## the gas-phase dissociative ionization e⁻ + CH3F → CH2F⁺ + H + 2 e⁻
PBE0-D3(BJ)//ωB97X-D3(BJ) results
thermochemical threshold energy at 0 K: 13.28 eV

## the gas-phase dissociative electron attachment e⁻ + BFBr → BBr⁻ + F
ωB97M-V//ωB97X-D3(BJ) results
remark: not checked against measurements
thermochemical threshold energy at 0 K: 5.28 eV

## the gas-phase dissociative electron attachment e⁻ + MnH(CO) → MnH⁻ + CO
CCSD(T)//ωB97X-D3(BJ) results
remark: not checked against measurements; spin-contaminated
thermochemical threshold energy at 0 K: -0.32 eV

## dissociation of an isolated SbO2(OH) molecule into SbO(OH) and O⁻ upon capture of a free electron
r2SCAN-D4//ωB97X-D3(BJ) results
remark: not checked against measurements
thermochemical threshold energy at 0 K: 0.86 eV

## reaction AsO2(OH)(g) + e⁻ → AsO2(g) + OH⁻(g)
B2GP-PLYP-D3(BJ)//ωB97X-D3(BJ) results
remark: not checked against measurements
thermochemical threshold energy at 0 K: 1.39 eV

## Ge(OH)2⁻ + O dissociation channel of electron attachment to an isolated GeO(OH)2 molecule
r2SCAN-D4//ωB97X-D3(BJ) results
remark: not checked against measurements
thermochemical threshold energy at 0 K: 3.42 eV

## gas-phase ion-pair formation e⁻ + Ga(OEt)2 → Ga(OEt)⁺ + OEt⁻ + e⁻
ωB97M-V//ωB97X-D3(BJ) results
remark: not checked against measurements
thermochemical threshold energy at 0 K: 8.63 eV

## gas-phase dissociative electron attachment e⁻ + WO(OMe) → W(OMe) + O⁻
B2GP-PLYP-D3(BJ)//ωB97X-D3(BJ) results
remark: not checked against measurements; a ground state's spin is unsure
thermochemical threshold energy at 0 K: 6.46 eV

## gas-phase ion-pair formation e⁻ + SiI(OMe) → SiI⁺ + OCH3⁻ + e⁻
CCSD(T)//ωB97X-D3(BJ) results
remark: not checked against measurements
thermochemical threshold energy at 0 K: 10.32 eV

## the gas-phase dissociative ionization e⁻ + BH(NMe3) → B(NMe3) + H⁺ + 2 e⁻
r2SCAN-D4//ωB97X-D3(BJ) results
remark: not checked against measurements; a ground state's spin is unsure
thermochemical threshold energy at 0 K: 17.06 eV

## gas-phase ion-pair formation e⁻ + nBuNH2 → CH3CH2CH2CHNH2⁺ + H⁻ + e⁻, parent molecule: butylamine
ωB97M-V//ωB97X-D3(BJ) results
remark: not checked against measurements
thermochemical threshold energy at 0 K: 8.54 eV

## the gas-phase dissociative electron attachment e⁻ + Mo(allyl) → Mo + allyl⁻
CCSD(T)//ωB97X-D3(BJ) results
remark: not checked against measurements
thermochemical threshold energy at 0 K: 1.35 eV

## dissociative electron ionisation of an isolated GaBr3(C2H4) molecule into GaBr3⁺, neutral C2H4 and 2 outgoing electrons
r2SCAN-D4//ωB97X-D3(BJ) results
remark: not checked against measurements
thermochemical threshold energy at 0 K: 10.61 eV

## Pd(CO)⁻ + CO⁺ ion-pair channel of gas-phase Pd(CO)2 under electron impact
r2SCAN-D4//ωB97X-D3(BJ) results
remark: not checked against measurements
thermochemical threshold energy at 0 K: 14.81 eV

## ion-pair production in the gas phase (e + SiO2 → SiO⁺ + O⁻ + e)
B2GP-PLYP-D3(BJ)//ωB97X-D3(BJ) results
remark: not checked against measurements
thermochemical threshold energy at 0 K: 14.60 eV

## gas-phase dissociative electron attachment e⁻ + Zr(NMe2)(OH) → Zr(NMe2)⁻ + OH
B2GP-PLYP-D3(BJ)//ωB97X-D3(BJ) results
remark: not checked against measurements; a ground state's spin is unsure; spin-contaminated
thermochemical threshold energy at 0 K: 5.11 eV

## the gas-phase dissociative ionization e⁻ + SbI3 → SbI2 + I⁺ + 2 e⁻
B2GP-PLYP-D3(BJ)//ωB97X-D3(BJ) results
remark: not checked against measurements
thermochemical threshold energy at 0 K: 12.35 eV

## gas-phase dissociative ionization e⁻ + ZnHPh → ZnPh⁺ + H + 2 e⁻
B2GP-PLYP-D3(BJ)//ωB97X-D3(BJ) results
remark: not checked against measurements
thermochemical threshold energy at 0 K: 10.33 eV

## dissociative electron ionisation of an isolated OsH molecule (products: Os, H⁺, 2 e⁻)
ωB97M-V//ωB97X-D3(BJ) results
remark: not checked against measurements
thermochemical threshold energy at 0 K: 16.04 eV

## gas-phase dissociative ionization e⁻ + Ru(CO)3(CNMe) → Ru(CO)3 + CNMe⁺ + 2 e⁻, CNMe: methyl isocyanide
ωB97M-V//ωB97X-D3(BJ) results
remark: not checked against measurements
thermochemical threshold energy at 0 K: 13.31 eV

## gas-phase dissociative electron attachment e⁻ + ZrPhCl3 → ZrCl3 + Ph⁻
B2GP-PLYP-D3(BJ)//ωB97X-D3(BJ) results
remark: not checked against measurements
thermochemical threshold energy at 0 K: 2.54 eV

## gas-phase dissociative ionization e⁻ + W(CO)4(SMe2) → W(CO)4 + Me2S⁺ + 2 e⁻
ωB97M-V//ωB97X-D3(BJ) results
remark: not checked against measurements
thermochemical threshold energy at 0 K: 10.24 eV

## the gas-phase dissociative electron attachment e⁻ + Hdmae → CH2NMe2 + CH2OH⁻, parent molecule: 2-dimethylaminoethanol
r2SCAN-D4//ωB97X-D3(BJ) results
remark: not checked against measurements
thermochemical threshold energy at 0 K: 3.45 eV

## gas-phase ion-pair formation e⁻ + GeCpCl3 → GeCl3⁻ + Cp⁺ + e⁻
ωB97M-V//ωB97X-D3(BJ) results
remark: not checked against measurements
thermochemical threshold energy at 0 K: 6.98 eV